Compound, Space group, Case, Method, Remark, Result
MoRu7Co2, Cm, -, DFT-HSE06, -, DOS within ~0.4 eV of EF 0.774 states/eV per atom
AuCu2Ta3Zn6, Cmmm, -, r²SCAN+rVV10, -, DOS within ~0.4 eV of EF 0.340 states/eV per atom; excess enthalpy over a mechanical mixture of P4/mmm TaCuZn2 and P4/mmm TaAuZn2 1.242 meV per atom
CuGaLa, P31m, "Pd-on-Cu substitution (PdCu) (next to 3 Ga and 6 La), 1/18 substitution", DFT-PBEsol, -, DOS within ~0.4 eV of EF 0.565 states/eV per atom
AuRh3Y2, R-3m, "Pd-on-Au substitution (PdAu), 1/4 substitution", DFT (LDA), -, DOS within ~0.4 eV of EF 0.796 states/eV per atom
Sc2GeSe, R-3m, -, TM, -, DOS within ~0.4 eV of EF 0.257 states/eV per atom
SiW2, I4/mcm, -, revTPSS, -, DOS within ~0.4 eV of EF 0.586 states/eV per atom
Mo4Ta3Ti, P4/mmm, "Nb-on-Ta substitution (NbTa) (site 2 of 3), 1/12 substitution", DFT-PBEsol, -, DOS within ~0.4 eV of EF 0.973 states/eV per atom
BaAu3Si, I4mm, "neutral Au vacancy (9-fold site), 25-atom cell", DFT-PBEsol, -, DOS within ~0.4 eV of EF 0.402 states/eV per atom
AlRu4Ta3, P4/mmm, -, MS-PBEl, -, DOS within ~0.4 eV of EF 0.550 states/eV per atom
As2GeLa4, I-42d, "Sb-on-As substitution (SbAs), 1/8 substitution", DFT-HSE06, -, DOS within ~0.4 eV of EF 0.722 states/eV per atom
Sn2GeSi, P-6m2, "Sb substituting for Si, 1 in 8", DFT-PBEsol, doubtful, DOS within ~0.4 eV of EF 0.191 states/eV per atom
NbRhPtPd, I-4m2, -, r²SCAN+SOC, -, DOS within ~0.4 eV of EF 0.636 states/eV per atom
Mo14TaW, P4/mmm, -, DFT-HSE06, -, DOS within ~0.4 eV of EF 0.412 states/eV per atom
Hf4In2N7Sc, C2/m, "Pb-on-In substitution (PbIn), 1/4 substitution", DFT-r2SCAN, -, DOS within ~0.4 eV of EF 0.175 states/eV per atom
Al5TiW2, P4/mmm, "neutral Al-on-W antisite (AlW) (next to 12 Al), 32 atoms per supercell", N12, -, DOS within ~0.4 eV of EF 0.542 states/eV per atom
Ti5Ru6Al, Immm, "neutral Ti-on-Ru antisite (next to 2 Al and 6 Ti), 24-atom cell", DFT-PBEsol, -, DOS within ~0.4 eV of EF 0.543 states/eV per atom
Ir3PtSi4Y2, P-4m2, "neutral Ir monovacancy (VIr) (4-fold site), 30 atoms per supercell", HSEsol, -, DOS within ~0.4 eV of EF 0.351 states/eV per atom
AlCdPd6, P4/mmm, -, mBEEF, -, DOS within ~0.4 eV of EF 0.733 states/eV per atom
Hf4Bi5Sb3, Fmm2, -, DFT-r2SCAN, doubtful, DOS within ~0.4 eV of EF 0.337 states/eV per atom
UFeSi, Pnma, "Co substituting for Fe, 1 in 8", DFT-PBEsol, -, DOS within ~0.4 eV of EF 1.539 states/eV per atom; spin polarization ratio near the Fermi energy 7.60 %; total magnetization of the cell 3.758 μB; largest atomic spin magnetic moment 0.530 μB
HfZr5N6, P-6m2, "neutral Zr-on-Hf antisite, 48-atom cell", r²SCAN+SOC, -, DOS within ~0.4 eV of EF 0.243 states/eV per atom
La4InCl5, P-1, -, DFT (LDA), -, DOS within ~0.4 eV of EF 0.480 states/eV per atom
CoGeMn, P63/mmc, "Rh-on-Co substitution (RhCo), 1/12 substitution", optPBE-vdW, -, DOS within ~0.4 eV of EF 0.779 states/eV per atom; spin polarization ratio near the Fermi energy -12.04 %; total magnetization of the cell 34.97 μB; largest atomic spin magnetic moment 2.599 μB
V2CS, R-3m, "Se substituting for S, 1 in 7", HISS, -, DOS within ~0.4 eV of EF 0.343 states/eV per atom